Simulation summary

Calculations on the reaction O-H* + TiBr4 → O-TiBr3* + HBr (first ligand exchange) on α-cristobalite SiO2(101) with 4.9 single silanols per nm² (1.63 nm² cell) with r2SCAN+rVV10 (remark: not checked against measurements) yield an adsorption energy prior to reaction (negative values indicate binding) of -0.69 eV, a reaction energy from separated reactants to separated products of -0.24 eV, a net energy change for adsorption plus surface reaction, starting from separated reactants and excluding product desorption of -0.66 eV and a gaseous product desorption energy of 0.43 eV.